Calculated properties

compound & space group & case & theory & remark & lowest diagonal component of the elastic dipole tensor in its principal axes, for charge state +1 and a Fermi level at the valence band edge (positive if it swells the crystal) [eV] & middle eigenvalue of the elastic dipole tensor, charge state +1, E$_{F}$ at the valence band maximum (positive for lattice expansion) [eV] & maximum eigenvalue of the elastic dipole tensor P$_{ij}$ for q = +1 and E$_{F}$ = E$_{VBM}$ (positive = expansive) [eV] \\
\hline
monoclinic HfO$_{2}$ & P2$_{1}$/c & P-on-Hf substitution (P$_{\mathrm{Hf}}$), in its lowest form at each charge & DD-r2SCAN & not checked against measurements & -13.4 & 6.9 & 13.1 \\